First-principles data

crystal & symmetry & case & method & remark & result \\
\hline
SbTe & P-3m1 & - & DFT (LDA) & - & theoretical ε(lowest unoccupied) − ε(highest occupied) 0.017 eV \\
barium strontium lead germanide (BaSrPbGe) & C2, no. 5 & - & DFT-PBEsol & - & electronic DOS in a window of about ±0.4 eV centered on the Fermi energy 0.454 states/eV per atom \\
Pt-Sn-Bi compound Pt₂SnBi & Pmmn, no. 59 & (100) surface, film thickness 8.4 Å & WC & - & theoretical band gap 0.0 eV \\
ordered MoS₀.₅Te₁.₅ & P3m1, no. 156 & neutral Te-site vacancy (site 4 of 6), supercell size: 36 atoms & CAM-B3LYP & - & theoretical ε(lowest unoccupied) − ε(highest occupied) 0.000 eV \\
YCo2Si2 & I4/mmm & (100) surface, 9.6 Å film & DFT-PBEsol & - & electronic DOS in a window of about ±0.2 eV centered on the Fermi energy 0.767 states/eV per atom \\
Mn-Fe-Co-Ni compound MnFe₃CoNi & P4mm, no. 99 & (110) surface, film thickness 3.5 Å & HSEsol & - & work function Φ 4.6 eV \\
titanium nickel phosphide (TiNiP) & Pnma, no. 62 & (001) surface, film thickness 6.9 Å & DFT-r2SCAN & doubtful: the cells may be in different spin or electronic states, so their differences needn't come from the stated change & work function Φ 3.7 eV \\
BaPt2InSn & P21/m & (010) surface, 7.0 Å film & DFT-r2SCAN & - & surface energy σ 0.8 J m-2 \\
YSeF & P63/mmc & As substituting for Se, 1 in 8 & DFT (LDA) & - & theoretical largest spacing between adjacent energy levels near the Fermi level 1.132 eV; theoretical ε(lowest unoccupied) − ε(highest occupied) 0.000 eV \\
Zn₂Sn₂GeO₈ & C2/m, no. 12 & (100) surface, film thickness 5.2 Å & DFT-PBEsol & - & surface energy σ 0.3 J m-2 \\
Ge2BiInTe5 & P3m1 & Si substituting for In, 1 in 4 & HISS & - & electronic DOS in a window of about ±0.4 eV centered on the Fermi energy 0.147 states/eV per atom \\
Ru-Co-Cu-Al compound RuCo₂CuAl₄ & I4/mmm, no. 139 & (100) surface, film thickness 5.9 Å & DFT-HSE06 & - & theoretical band gap 0.0 eV \\